Simulation summary

Crystal & Space group & System & Method & Remark & Result \\
\hline
OH-terminated α-cristobalite SiO2(101) with 4.9 single Si-OH groups per nm² & - & band of the antisymmetric Si-O stretch of O bonded to two Si (one mode per cell) at the reacting site before the step O-SiMe3* + SiH2(NEt2)2 → O-SiH2(NEt2)* + SiMe3(NEt2) (earlier: SiMe3(NMe2) binds at O-H and loses NMe2 as HNMe2), 1.6 nm² surface cell & DFT-PBEsol & not checked against measurements & infrared intensity I⊥ (per cell, field perpendicular to the surface plane) 300 km/mol \\
amorphous oxide with a metal composition of In:Ga:Zn = 2:3:1 & - & In atom (bonded to 6 O and 1 H; to 6 O without the defect; 2.06 Å from the defect) at an O vacancy holding one H (charge +1; as H on metal; the missing O was bonded to 3 In and 1 Ga; nearest metals In at 2.3 Å, In at 2.4 Å, Ga at 2.4 Å, In at 2.5 Å and Ga at 2.8 Å) & LAK on r²SCAN geometries & such values missed their lab check, which had only other elements; a learned potential made the glass & quadrupole coupling constant C_Q of ¹¹⁵In -178 MHz \\
hydroxylated (-111)-oriented monoclinic HfO2 surface with 2.3 × 10¹⁴ terminal and 2.3 × 10¹⁴ bridging OH per cm² & - & band of the Al-O stretch of O bonded to Al and two Hf (mixed with the skeletal bend at Hf bonded to six O; one mode per cell) at the reacting site after the step O-H* + AlEt3 → O-AlEt2* + C2H6, 1.3 nm² surface cell & rev-vdW-DF2 & the product may have lower forms & mean bond length ⟨r⟩ of the stretching bonds 1.803 Å \\
slab of hexagonal wurtzite Al0.86B0.14N(0001) in contact on both sides with the N-terminated surface of short-circuited MoN(0001) electrodes & - & single-domain ordered alloy film of 8 cation planes, less abundant cation in zigzag chains, atomically sharp contacts to NiAs-type MoN strained to the film & r²SCAN+rVV10 & not checked against measurements & average out-of-plane polar off-centering of cations relative to anions in the bulk 0.56 Å \\
the gas-phase protolysis Nb(N(CH3)2)5 + CH3OH → Nb(N(CH3)2)4(CH3O) + HN(CH3)2 & - & - & PBE0-D3(BJ)//ωB97X-D3(BJ) & the same calculation in ωB97M-V missed its lab check on activation energies & activation enthalpy at 298 K relative to the separated reactants on the singlet surface -8.4 kJ/mol \\
splitting of surface-bound SiH3Cl into adsorbed SiH3 and one chlorine adatom on the silicon-terminated (10-12) face of NbSi2 precovered with 6.5 bromine atoms per square nanometer & - & supercell area of 1.53 nm² & RPBE//rev-vdW-DF2 & the surface itself rearranges; only an estimate, as no saddle converged & Ea,rev (from separately adsorbed products) 0.78 eV; transition-state energy referenced to the vapor-phase reactant 1.84 eV \\
PbZrO3 & Pbam & interstitial H & DD-RSH-CAM & this charge state isn't settled & closest hydrogen–oxygen distance, charge state +1 0.95 Å; closest hydrogen–lead distance, charge state -1 2.07 Å; closest hydrogen–lead distance, charge state -3 2.02 Å \\
amorphous HfO2 on amorphous In3GaZn2O8 & - & interstitial O (charge 0; 0.4 Å into the amorphous In3GaZn2O8 from the interface; nearest its centre are O at 0.0 Å, O at 1.5 Å and Zn at 2.1 Å) in a stack & PBEsol on HSE06 geometries & atoms' shifts narrowly missed their lab check; one small model of the interface & initial-state shift in the 1s binding energy of one oxygen atom caused by the defect centered 3.4 Å away 0.03 eV; initial-state shift in the 3d binding energy of one indium atom caused by the defect centered 3.5 Å away -0.07 eV; initial-state shift in the 1s binding energy of one oxygen atom caused by the defect centered 3.6 Å away 0.09 eV \\